At the r2SCAN shifted to the HSE06 gap level, KPuTiO5 in C2/c, No. 15 shows a refractive index at 589 nm (nearly perpendicular to the bc plane) of 2.01, a refractive index at 589 nm (along b) of 2.09 and a refractive index at 589 nm (at 6° from c) of 2.30.

At the r2SCAN+U shifted to the HSE06 gap level, CaFe2SnO6 in R3 shows a refractive index at 589 nm (across c) of 2.22 and a refractive index at 589 nm (along c) of 2.16.

According to r2SCAN shifted to the HSE06 gap, CaLuAl3O7 in P2_1, No. 4 has a refractive index at 589 nm (at 4° from a) of 1.74, a refractive index at 589 nm (along b) of 1.74 and a refractive index at 589 nm (nearly perpendicular to the ab plane) of 1.75.

According to r2SCAN+rVV10 shifted to the HSE06 gap, Na2UI6 in R-3, No. 148 has a refractive index at 589 nm (across c) of 2.02 and a refractive index at 589 nm (along c) of 2.03.

At the r2SCAN+rVV10 shifted to the HSE06 gap level, C8H14Cu2N6O5 in C2/c, No. 15 shows a refractive index at 589 nm (along b) of 1.56, a refractive index at 589 nm (perpendicular to the ab plane) of 1.69 and a refractive index at 589 nm (along a) of 2.01.

At the r2SCAN+rVV10 shifted to the HSE06 gap level, YAuSnTe3 in P2_1/m, No. 11 shows a refractive index at 589 nm (at 35° from a) of 4.59, a refractive index at 589 nm (along b) of 5.38 and a refractive index at 589 nm (at 18° from c) of 5.51.

According to r2SCAN+rVV10 shifted to the HSE06 gap, CsBaSb in P6_3/mmc, No. 194 has a refractive index at 589 nm (across c) of 3.76 and a refractive index at 589 nm (along c) of 3.72.

According to r2SCAN shifted to the HSE06 gap, CsPbAsO4 in P2_1/m, No. 11 has a refractive index at 589 nm (nearly perpendicular to the ab plane) of 1.80, a refractive index at 589 nm (along b) of 1.82 and a refractive index at 589 nm (at 6° from a) of 1.84.